{"formula": "clean cobalt (0001) surface", "case": "reaction Ru(tmm)(CO)3 → C7H5O3Ru* + H* (by C-H scission; Ru(tmm)(CO)3 = tricarbonyl(trimethylenemethane)ruthenium) at a full inhibitor layer of aniline (bound by aniline → C6H6N* + ½ H2; 2.0 per nm²), less one molecule per cell,, 1.47 nm² cell", "xc": "r²SCAN+rVV10", "remark": "other bonds change too; the inhibitors move aside, over an unknown barrier", "q_Bader of the reacting Co atom at the transition state [e]": 0.08, "q_Bader of the reacting C atom at the transition state [e]": -0.43, "q_Bader of the reacting H atom at the transition state [e]": -0.10}